Calculated properties

Formula & System & Theory & Remark & Share of the conduction band minimum on layer 1 from the bottom [%] & Share of the conduction band minimum on layer 2 from the bottom [%] & Share of the conduction band minimum on layer 3 from the bottom [%] & Share of the conduction band minimum on layer 4 from the bottom [%] \\
\hline
a 4-layer stack of WSe2 in AbA CaC AcA CbC stacking & sites lettered from the bottom, anions in capitals & r2SCAN+rVV10 & not checked against measurements & 10 & 40 & 40 & 10 \\
4-layer stack of H-MoTe2 in AbA CaC AcA CaC stacking & stacking notation starts at the bottom, capitals mark anions & rev-vdW-DF2 with spin-orbit coupling & not checked against measurements & 7 & 31 & 43 & 19 \\
4-layer MoSe$_2$ slab in the AbA-BcB-CaC-AcA configuration & stacking notation starts at the bottom, capitals mark anions & rev-vdW-DF2 with spin-orbit coupling & not checked against measurements & 26 & 39 & 25 & 9 \\
4-layer stack of BN in Ab Bc Ab Ba stacking & stacking notation starts at the bottom, capitals mark anions & rev-vdW-DF2 with spin-orbit coupling & not checked against measurements & 7 & 47 & 34 & 12 \\
4-layer WS$_2$ slab in the AbA-BcB-CaC-AcA configuration & stacking notation starts at the bottom, capitals mark anions & HSE06 on r2SCAN+rVV10 geometries & not checked against measurements & 100 & 0.00 & 0.00 & 0.00 \\
MoS$_2$ multilayer with 4 layers in AbA BaB AbA BaB registry & stacking notation starts at the bottom, capitals mark anions & r2SCAN+rVV10 & not checked against measurements & 14 & 36 & 36 & 14 \\
4-layer stack of InSe in AbbA BccB CbbC BccB stacking & stacking notation starts at the bottom, capitals mark anions & HSE06 on r2SCAN+rVV10 geometries & not checked against measurements & 19 & 31 & 31 & 19 \\
4-layer stack of GaS in AbbA BccB CaaC AbbA stacking & stacking notation starts at the bottom, capitals mark anions & rev-vdW-DF2 with spin-orbit coupling & not checked against measurements & 23 & 33 & 28 & 16 \\